[r2SCAN+rVV10] isolated rhenium adatom at an A step on Re(0001): nearest-neighbor Re distance at the step foot = 2.46 Å, q_Bader at the step foot = -0.15 e, unsigned Hirshfeld atomic spin moment at the foot of the step = 0.00 μB